Simulation summary

An O atom (bonded to 1 In, 1 Ga and 2 Zn; 2.71 Å from the defect) at an O vacancy holding one H (charge +1; as H on metal; the missing O was bonded to 1 Ga and 3 Zn; nearest metals Ga at 1.9 Å, Zn at 2.1 Å, Zn at 2.7 Å, Zn at 3.3 Å and Zn at 3.4 Å) in low-density non-crystalline InGaZnO4 (mass density 5.53 g/cm³) was studied in HSE06 on r2SCAN geometries (remark: such values missed their lab check; a learned potential made the glass), where its C_Q(¹⁷O) equals 2.78 MHz.